PBE gives a (112̄0)-oriented surface of Cd₂Be₂S₃Te [P3m1] (film thickness 7.8 Å) a surface formation energy of -0.15 J/m2.
PBE gives the (100) surface of GdCuAs2 [P4/nmm] (7.9 Å film) a largest atomic spin magnetic moment of 6.907 μB.
PBEsol gives the (001) surface of Cu2Sb-type MnAlGe [P4/nmm] (11.7 Å film) (remark: doubtful) an electron spin polarization in an energy window around EF of -8.17 %.
r2SCAN predicts that Ru₆Ga₅Al [Pmmm] has a DOS near EF (about ±0.4 eV) of 0.737 states/eV per atom.
LDA+SOC predicts that a neutral silver monovacancy (VAg) in AgAl [R3̄m] (calculated in a cell of 32 atoms) has a DOS near EF (about ±0.4 eV) of 0.355 states/eV per atom.
PET-OMat-S (machine-learned potential) predicts that Zr substituting for Hf in HfTi2MoN4 [P3m1] (1 in 4) has a substitution energy E_sub of 0.07 eV.
PBE+D3 gives a (101)-oriented surface of CuO [P4₂/mmc] (film thickness 10.2 Å) a DOS near EF (about ±0.2 eV) of 0.615 states/eV per atom.
PBE0@PBE gives a (111)-oriented surface of antifluorite Na₂Te (film thickness 4.1 Å) a valence band maximum below the vacuum level of 5.06 eV.
LDA gives YSc2N3 [I4/mmm] an a of 3.248 Å, a unit cell dimension c of 13.69 Å, a density of 5.079 g/cm3, an average nearest-neighbor distance of 2.198 Å and a mean Y–neighbor distance (6 nearest neighbors) of 2.317 Å.
vdW-DF-C09 predicts that a (100)-oriented surface of Cs₂S₃ [Cmc2₁] (film thickness 7.8 Å) has a valence band maximum below the vacuum level of 3.78 eV.
PBEsol gives RuPd₂NiGe₂ [P4̄m2] a DOS near EF (about ±0.2 eV) of 0.755 states/eV per atom, a Voigt–Reuss–Hill shear modulus of 43.01 GPa, a Young's modulus E in the Hill approximation of 119.8 GPa, a C11 of 208.2 GPa, a C12 of 168.6 GPa and a C13 of 162.4 GPa.
PBE gives Zn₂InAl₃O₈ [Cm] a mean Zn–neighbor distance (4 nearest neighbors) of 1.982 Å.
In the lab, PbSe (Fm-3m) shows a = 6.12 Å (cF8) and a density of 8.3 g/cm³ (rock salt, 300 K). PBEsol gives rock-salt PbSe [Fm-3m] an a of 6.106 Å, a density of 8.348 g/cm3, an average nearest-neighbor distance of 3.053 Å and a mean Se–neighbor distance (6 nearest neighbors) of 3.053 Å.
r2SCAN gives indium substituting for silicon (InSi) (site 5 of 5) in ordered Si₀.₅Sn₀.₅ [Cm] (on 1 of 15 sublattice sites) (remark: doubtful) a substitution energy E_sub of 0.23 eV.
r²SCAN+rVV10 predicts that HfSn₂S₂Se₄ [Cm] has an effective mass of electrons of 0.99 m₀.
PBEsol predicts that a (101̄0)-oriented surface of LiAg [R3̄m] (film thickness 6.8 Å) has a DOS near EF (about ±0.2 eV) of 0.331 states/eV per atom.